Experiment gives ZnSe2 (Pa-3) a = 6.29 Å (pyrite, synthesized under high pressure). Within DFT-PBEsol, pyrite-type zinc diselenide [No. 205] is found to have a lattice constant a of 6.233 Å, a density of 6.124 g/cm³, a mean distance to the nearest neighbour of 2.458 Å and a shortest distance between two atoms of 2.379 Å.
An atomically thin sheet of SnCuO<sub>2</sub> [No. 99] (1 layer) was studied in DFT-PBEsol (remark: doubtful), where its work function equals 4.86 eV.
Within RPBE, the (10-10) surface of Ta2NbN3 [P-62m] (17.7 Å film) is found to have a work function of 3.92 eV.
The (111) surface of L12 ScPd3 [Pm-3m] (6.8 Å film) was studied in DFT-PBE, where its work function equals 4.44 eV.
Experiment gives HfSe2 (P-3m1) a band gap of 1.1 eV. CdI2-type hafnium(IV) selenide was studied in HSE06@PBE, where its computed band gap equals 1.04 eV.
SnGeO<sub>4</sub> (100) [No. 65] (9.7 Å film) was studied in hybrid DFT (HSE06), where its electron affinity equals 6.85 eV.
Within r2SCAN+D3(BJ), an atomically thin sheet of TiHfSe<sub>4</sub> [No. 12] (1 layer) is found to have a cleavage energy of 0.38 J/m2.
Experiment gives ZnS (phase not stated) an ionisation energy of 7.5 eV (photothreshold). 4H-zinc(II) sulfide (11-20) (7.7 Å film) was studied in RPBE, where its ionization potential equals 6.20 eV.
A 2D sheet of MgSiTe3 [No. 160] (1 layer thick) was studied in DFT (LDA), where its density of states within about 0.2 eV of the Fermi level equals 0.442 states/eV per atom.
Within PBE+D3(BJ), an atomically thin sheet of MoNbS<sub>4</sub> [No. 51] (2 layers) is found to have a mean distance to the nearest neighbour of 2.418 Å, a height between the outermost atoms of 9.118 Å and a mean spacing of the layers of 5.978 Å.
Within vdW-DF-cx, a sheet of GeC [Imm2] (1 layer) (remark: doubtful: it includes the strain energy of another functional's geometry) is found to have a formation energy of 0.83 eV/atom.
Zn<sub>2</sub>SSe (010) [No. 8] (9.7 Å film) was studied in HSE06@PBE, where its electron affinity equals 3.37 eV.